According to DFT-r2SCAN, Be2Cd2Se3Te (space group C2) has a mean distance from the Be site to its 4 nearest neighbours of 2.309 Å.